Calculated properties

1. Ti4RuAu (P4/mmm, No. 123), uniaxial strain ε = +2.4% along [001]: DFT (PBEsol) (remark: doubtful) E_strain 2.744 meV atom⁻¹
2. RuCo2Pt4Ni (P2/m, No. 10): PET-OMat-S (machine-learned potential) atomic volume 14 Å³/atom
3. SrMgAg2In2 (P-3m1, No. 164), -0.5% equibiaxial strain in (0001): HSE06 hybrid DFT atomic volume 25 Å³/atom
4. FePt6Ag (P4/mmm, No. 123): r²SCAN-L spin polarization near the Fermi level -9.00 %, largest local magnetic moment (spin contribution) 3.262 Bohr magnetons
5. Zn4SbP3Br4 (Cm): GAM calculated Eg (direct) 0.540 eV
6. HfMo2Se8 (P-3m1, No. 164): SCAN CBM effective mass 0.70 mₑ
7. Li2ReCl6 (P-31m, No. 162): r2SCAN meta-GGA (remark: not the ground state) largest local magnetic moment (spin contribution) 2.071 Bohr magnetons
8. C2H4O2SSe (Pc), -3% uniaxial strain along [010]: HSE06+D3 calculated band gap 4.4 eV